C16H48Si8 in P-1 by r²SCAN+rVV10 shifted to the HSE06 gap -> n(589 nm) at 25° from the b axis 1.75, n(589 nm) at 23° from the a axis 1.75, index of refraction at 589 nm for light polarized 40° from the c-axis 1.81
MnBO3 in P-1 by r²SCAN+U -> electron effective mass 2.50 m0
VW6Mo in Cmmm by DFT-r2SCAN -> average Bader charge of V 0.88 e, average Bader charge of W -0.16 e, average Bader charge of Mo 0.08 e
MgPt₃O₆ in Cmmm, no. 65 by GW (G0W0@r²SCAN) -> calculated minimum direct band gap 1.27 eV, Z(VBM) 0.72, Z factor at the conduction band edge 0.74, calculated band gap with SOC 1.15 eV, calculated direct gap Eg,dir with spin-orbit coupling included 1.20 eV
NbWMo₂ in P4/mmm, no. 123 by DFT-r2SCAN -> real relative permittivity (n² − k²) at 633 nm -2.7, imaginary part of the dielectric function at 633 nm 23
BaCuIn₂ in Cmcm, no. 63 by DFT-r2SCAN -> heat of formation -0.4 eV/atom
WCrFe in Imma, no. 74 by DFT-r2SCAN -> C44 138 GPa, C55 120 GPa, C66 87.4 GPa
CuSeO₃ in C2/m, no. 12 by r²SCAN+rVV10 -> C44 22.0 GPa, C55 21.3 GPa, C66 25.4 GPa, C15 -5.3 GPa, C25 8.2 GPa, C35 -3.3 GPa
C₁₂H₁₈N₈O₆ in P1̄, no. 2 by r²SCAN+rVV10 -> C11 22.5 GPa, C12 16.3 GPa, C13 16.0 GPa, C22 27.6 GPa, C23 13.2 GPa, C33 26.4 GPa
CaMg3Si4O12 in C2 by DFT-r2SCAN -> electron effective mass 0.47 m0
Hf3Nb2In3 in Immm by DFT-r2SCAN -> 400–700 nm absorption cross section per volume of a sphere in water in the small-particle limit 13 μm²/μm³, 700–1350 nm absorption cross section per volume of a sphere in water in the small-particle limit 4.4 μm²/μm³
Hf3FeAl3Si2 in P-62m by DFT-r2SCAN -> Hf 5d PDOS per atom integrated over occupied states 3.2, centre of gravity of the occupied Hf 5d states with respect to the Fermi energy -2.94 eV, Fe 3d PDOS per atom integrated over occupied states 7.1, centre of gravity of the occupied Fe 3d states with respect to the Fermi energy -1.92 eV, Al 3p PDOS per atom integrated over occupied states 2.3, centre of gravity of the occupied Al 3p states with respect to the Fermi energy -4.28 eV